Computed values

r²SCAN-D4/SMD//B3LYP-D4 gives Ge–H bond rupture by H2O attack on the Ge model cluster GeH(GeH3)F–H in liquid water (in neat water with 3 additional explicit waters, associative route) (remark: this method missed its lab check; no saddle was found, so a constrained structure stands in for it) a relative Gibbs energy of TS1 (Ge-O formation, 25 °C, separated reactants taken as zero) of 23.8 kJ mol⁻¹.
ωB97M-V/C-PCM//B3LYP-D4 predicts that Si-N hydrolysis in SiF3-N(SiH3)2 (SiN cluster model, aqueous, F⁻-assisted) (with 3 extra explicit water molecules and 1 M etchant, via an associative route) (remark: this method missed its lab check; no saddle was found, so a constrained structure stands in for it; in ωB97M-V/SMD it lies below a neighboring minimum, so is no barrier from that side) has a relative Gibbs energy of TS1 (Si-F formation, 25 °C, separated reactants taken as zero) of 32.8 kJ mol⁻¹.